Calculated properties

InGaS2 [I222]
functional: vdW-DF
formation energy: -0.7 eV atom⁻¹

Al4PAs2Sb [Pmm2]
functional: PBE+D3
remark: doubtful: it includes the strain energy of another functional's geometry
formation energy: -0.4 eV atom⁻¹

TaSiC2 [R3m]
functional: optB88-vdW
remark: doubtful: it includes the strain energy of another functional's geometry
formation energy: 0.0 eV atom⁻¹

Al3PAsSb [P3m1]
functional: DFT-LDA
formation energy: -0.4 eV atom⁻¹

WRh3 [P6_3/mmc]
functional: DFT (PBEsol)
formation energy: -0.3 eV atom⁻¹

Ti3CN2 [C2/m]
functional: PET-OMat-S (machine-learned potential)
formation energy: -1.5 eV atom⁻¹

PdNi [Pm-3m]
functional: DFT-LDA
remark: doubtful: it includes the strain energy of another functional's geometry
formation energy: 0.1 eV atom⁻¹

SnGe3Si2N8 [Pm]
functional: DFT (PBEsol)
remark: doubtful
formation energy: -0.5 eV atom⁻¹